First-principles data

rVV10 run on tetragonal Hf2SiAsTe2 (P-4m2, No. 115) finished: frequency of the lowest Γ-point optical mode (negative values denote imaginary frequencies) = 57.23 cm⁻¹